DFT results

[HSE06] Cd3ZnS2Te2 (space group No. 25), P_Te defect (next to 2 Cd and 2 Zn), substitution level 1/8: substitution energy E_sub = 1.7 eV
[DD-r²SCANH] ZnTiSiO5 (space group No. 9), In_Zn defect, substitution level 1/4: calculated energy gap between occupied and unoccupied states = 3.028 eV, net magnetic moment of the simulation cell (spin only) = 1 μ_B, largest local spin magnetic moment μ_spin = 0.761 μ_B
[HSE06] La3Cu4Al4 (space group No. 121), Ag_Cu defect, substitution level 1/12: density of electronic states g(E) within roughly 0.4 eV on either side of the Fermi level = 0.439 states/eV per atom
[MACE-MPA-0 (machine-learned potential)] PrCoGe (space group No. 129), (100) surface, slab thickness = 6.1 Å: E_surf = 1.0 J/m^2
[optB88-vdW] AlB2-type ZrB2, (10-11) surface, slab thickness = 10.8 Å (remark: doubtful: it includes the strain energy of another functional's geometry): E_surf = 3.0 J/m^2
[WC] ScZrRu2 (space group Fm-3m), (110) surface, 6.8 Å film (remark: doubtful: it includes the strain energy of another functional's geometry): E_surf = 2.4 J/m^2
[r2SCAN] CoNi2 (space group Immm): lattice parameter a = 2.443 Å, b = 3.526 Å, unit cell dimension c = 7.353 Å
[r2SCAN] Cd3Zn4O7 (space group No. 8), Al_Zn defect (site 3 of 4), substitution level 1/12: substitution energy E_sub = -3.4 eV
[PBEsol] Tl4InBr5 (space group No. 87), (110) surface, slab thickness = 14.6 Å: E_surf = 0.1 J/m^2
[PBEsol] Au4CuGa (space group No. 65), (100) surface, slab thickness = 8.3 Å: density of electronic states g(E) within roughly 0.2 eV on either side of the Fermi level = 0.289 states/eV per atom
[vdW-DF] TiTaMo3 (space group No. 42), (110) surface, slab thickness = 10.4 Å (remark: doubtful: the average over energy may be far from the value at the Fermi level itself, and can even change the other way): density of electronic states g(E) within roughly 0.2 eV on either side of the Fermi level = 1.006 states/eV per atom
[PBEsol] Li3SmBi2 (space group No. 164), (11-20) surface, slab thickness = 7.0 Å: density of electronic states g(E) within roughly 0.2 eV on either side of the Fermi level = 1.938 states/eV per atom, spin polarization P close to the Fermi level = 76.17 %, largest local spin magnetic moment μ_spin = 5.625 μ_B
[PBEsol] Sc2Au4ZnGa (space group No. 166), (11-20) surface, slab thickness = 11.5 Å: density of electronic states g(E) within roughly 0.2 eV on either side of the Fermi level = 0.537 states/eV per atom
[PET-MAD-S 1.6 (machine-learned potential)] CaAg2Cu9 (space group No. 12), Ag_Cu⁰ defect (site 1 of 3), relative to the pure elements, supercell of 36 atoms: E_f = 0.4 eV
[r²SCAN+rVV10+SOC] Pb2CdSeTe2 (space group No. 156): hole eff. mass (directional harmonic avg.) = 0.292 m_0
[SG4] TaVIr2Ge2 (space group No. 6), Ir_Ta⁰ defect (site 2 of 4), relative to the pure elements, supercell of 48 atoms (remark: doubtful: it includes the strain energy of another functional's geometry): E_f = 2.6 eV
[HISS] Ga2GeO5 (space group No. 63), (001) surface, slab thickness = 14.4 Å (remark: doubtful: it includes the strain energy of another functional's geometry): E_surf = 1.3 J/m^2
[HSE03] CaPdIn2 (space group No. 63), (001) surface, slab thickness = 15.5 Å: density of electronic states g(E) within roughly 0.2 eV on either side of the Fermi level = 0.492 states/eV per atom
[PBEsol] CuZnGaSe3 (space group Cm) (remark: doubtful: the gap is so narrow that the bands may be crossed or inverted): calculated band gap = 0.0 eV
[r²SCAN+SOC] Pb2AuI7 (space group No. 2), (100) surface, slab thickness = 8.6 Å (remark: doubtful: it includes the strain energy of another functional's geometry): E_surf = 0.1 J/m^2
[PBEsol] V10MnCuSi4 (space group No. 121): enthalpy of mixing ΔH_mix from the P-4m2 end members V5MnSi2 and V5CuSi2 = -10.60 meV per atom
[SevenNet-0+D3(BJ) (machine-learned potential)] Na2Ba2UO2S4 (space group P-1), Cl substituting for O, 1 in 6: substitution energy E_sub = 1.9 eV
[PBEsol] ZrI2, Vac_Zr⁰ defect in a sheet, 36-site supercell: ionization potential = 4.1 eV
[PBEsol] BaCaZn (space group No. 12), (010) surface, slab thickness = 6.7 Å: work function Φ = 2.6 eV
[PBEsol] Sc3GaO (space group No. 194): incompressibility = 98 GPa
[HISS+SOC] NiBi4 (space group No. 125), (100) surface, slab thickness = 6.5 Å (remark: doubtful: it includes the strain energy of another functional's geometry): E_surf = 0.3 J/m^2
[HISS] MgPb2S3 (space group No. 164), (10-10) surface, slab thickness = 13.8 Å: EA = 3.5 eV
[rVV10] Ta2Mo3S5Se5 (space group Cm), sheet, 2 layers: calculated band gap = 0.0 eV
[r²SCAN-L] SrRh2SiGe (space group No. 129) (remark: doubtful): density of electronic states g(E) within roughly 0.2 eV on either side of the Fermi level = 0.544 states/eV per atom
[PBEsol] CaNbB4 (space group No. 191): average volume per atom = 10 Å3/atom
[HSE06] CdC4N2H4Cl2 (space group No. 12), Te_Cl defect, substitution level 1/4: substitution energy E_sub = 2.8 eV
[r2SCAN] TaMo7N8 (space group No. 8), Vac_Mo⁰ defect (site 1 of 5), relative to the pure elements, supercell of 32 atoms (remark: doubtful: it includes the strain energy of another functional's geometry): E_f = 0.7 eV